crystal; space group; system; functional; remark; result
corundum (aluminum oxide); -; complex of a Zn-for-Al substitution and a vacant O site, ground-state structure at each charge state q; r2SCAN meta-GGA; "the supercell may bias an open shell's anisotropy; not checked against measurements"; "lowest principal elastic dipole moment at charge 0 (positive sign: defect expands the lattice) 1.7 eV; intermediate eigenvalue of the elastic dipole tensor in charge state 0 (positive for lattice expansion) 4.6 eV; maximum eigenvalue of the elastic dipole tensor P_ij for q = 0 (positive = expansive) 8.7 eV"
aluminum nitride; -; complex of a B-for-Al substitution and a Sc-for-Al substitution, ground-state structure at each charge state q; HSE06 hybrid DFT; not checked against measurements; "minimum eigenvalue of the elastic dipole tensor P(q = -1), electron chemical potential at the VBM (positive for a defect that expands the host) -12.2 eV; middle eigenvalue of the elastic dipole tensor, charge state -1, E_F at the valence band maximum (positive for lattice expansion) 2.1 eV; largest eigenvalue of the defect force-dipole tensor at charge -1, with the Fermi level at the valence band edge (positive when the defect expands the lattice) 6.5 eV"
monoclinic HfO2; P21/c; F on O's site next to Lu on Hf's site, in its lowest form at each charge; HSEsol; "the supercell may bias an open shell's anisotropy; not checked against measurements"; "minimum eigenvalue of the elastic dipole tensor P(q = -1), electron chemical potential at the VBM (positive for a defect that expands the host) 5.8 eV; middle eigenvalue of the elastic dipole tensor, charge state -1, E_F at the valence band maximum (positive for lattice expansion) 7.8 eV; largest eigenvalue of the defect force-dipole tensor at charge -1, with the Fermi level at the valence band edge (positive when the defect expands the lattice) 13.7 eV"